{"formula": "N_O near the a-Al2O3/a-InGaZn4O7 interface", "case": "a-InGaZn4O7 side, 2.2 Å from interface 1, site with 4 Zn nearest neighbors", "xc": "TASK", "remark": "one site in one model; the same calculation in HSE06 missed its lab check", "(0/-1) charge transition level above the VBM of amorphous InGaZn4O7 [eV]": 1.10}
{"formula": "extra O atom at an interstitial site near the amorphous HfO2/amorphous InGaZn4O7 interface", "case": "at a depth of 5.1 Å in amorphous InGaZn4O7 from interface 2, first shell of 2 Ga + 2 Zn for defect charge 0 and 2 Ga + 2 Zn for -2", "xc": "DFT-r2SCAN", "remark": "one site in one model; a metastable level in HSE06; the glass itself may hold the carrier; the defect moves or rebonds away from this site; the same calculation in HSE06 missed its lab check", "(0/-1) charge transition level above the VBM of amorphous InGaZn4O7 [eV]": 0.85, "(-1/-2) charge transition level above the VBM of amorphous InGaZn4O7 [eV]": 0.60}